Simulation summary

When a Si dangling bond (backed by two Si and one Ge) near the interface of nitrided SiO2 on Si0.75Ge0.25(110) strained to Si (0.7 Å into the Si0.75Ge0.25 from interface 1) is calculated with HISS (remark: one site in one model; the same calculation in HSE06 failed its lab check on Si and SiC), the spacing of the (q/q−1) and (q+1/q) charge transition levels, U_eff = ε(q/q−1) − ε(q+1/q), at q = 0 is 1.06 eV.
When a H_i center in TaN (tantalum nitride) (space group P-62m, #189) (most stable position, H coordination: 4 Ta + 6 N, H source: H2(g)) is calculated with RPBE on rescaled r2SCAN geometries (remark: not checked against measurements), the heat of solution without zero-point correction is 1.04 eV and the ZPE-corrected solution energy (ZPE from r2SCAN) is 1.14 eV.
When C2H4 on unpassivated InP(110) (non-dissociative adsorption, θ = 0.68 nm⁻²) is calculated with r2SCAN+rVV10, the deformation energy of the surface is 0.06 eV, the adsorbate contribution to the deformation energy is 0.01 eV, the interaction energy of the deformed adsorbate and surface is -0.67 eV, the non-local dispersion part of the adsorption energy is -0.18 eV, the ΔZPE_ads is 0.05 eV and the highest adsorbate harmonic frequency is 3205 cm⁻¹.
We ran binary-encounter-Bethe (BEB) theory on Hartree-Fock orbitals with an ωB97M-V threshold on gaseous ReI3 (name: rhenium triiodide) (remark: not checked against measurements; Hartree-Fock's electronic state may differ from DFT's) and found that its rate coefficient for ionization by electron impact (Maxwell–Boltzmann distribution, k_BT_e = 2 eV) is 9.6e-16 m³/s, its rate coefficient for ionization by electron impact (Maxwell–Boltzmann distribution, k_BT_e = 3 eV) is 6.9e-15 m³/s, its rate coefficient for ionization by electron impact (Maxwell–Boltzmann distribution, k_BT_e = 5 eV) is 3.9e-14 m³/s and its rate coefficient for ionization by electron impact (Maxwell–Boltzmann distribution, k_BT_e = 10 eV) is 1.7e-13 m³/s.
We ran rev-vdW-DF2//r2SCAN+rVV10 on the reaction aniline → NHPh* + H* (by N-H scission, opening one of the surface's Si-O bonds) on SiOCH model surface of methylated a-SiO2 (2.8 Si-CH3/nm², 1.4 OH/nm²) (surface cell area 1.45 nm²) (remark: r2SCAN+rVV10 missed its lab check on barriers; one patch of a glass that a learned potential made; the slab may have a lower form) and found that its E_TS − E_IS, with the adsorbed state as initial state (IS) is 1.56 eV and its apparent barrier (transition state vs. separated reactants) is 0.65 eV.
We ran r2SCAN+rVV10 on defect-pyrochlore-type CdTiO3 (unstressed) (remark: not checked against measurements; the defect-pyrochlore cell is probably only metastable; the defect-pyrochlore cell's phonons weren't tested) and found that its excess energy over the perovskite form is 1569.1 meV per formula unit.
When a Ge_Si-V_N pair in beta-silicon nitride (space group P6_3/m, #176) (N sublattice position coordinated by 3 Si atoms, mean separation 1.73 Å, total spin magnetization 0 μB (charge state +3), 1 μB (charge state +2)) is calculated with HISS (remark: one charge is never the lowest (negative U); one vibration describes it poorly; such values missed their lab check), the Huang–Rhys factor in charge state +3, starting from the geometry of charge state +2 is 84, the effective phonon energy ħΩ in charge state +3, along the +3/+2 configuration coordinate is 18 meV, the Huang–Rhys factor in charge state +2, starting from the geometry of charge state +3 is 79, the effective phonon energy ħΩ in charge state +2, along the +3/+2 configuration coordinate is 27 meV and the full width at half maximum of the emission band at 0 K for electron capture at charge +3 is 0.52 eV.
When the gas-phase dissociative electron attachment e⁻ + SiF(NH2)3 → Si(NH2)3⁻ + F is calculated with PBE0-D3(BJ)//ωB97X-D3(BJ) (remark: not checked against measurements), the 0 K thermochemical limit for the reaction is 6.17 eV.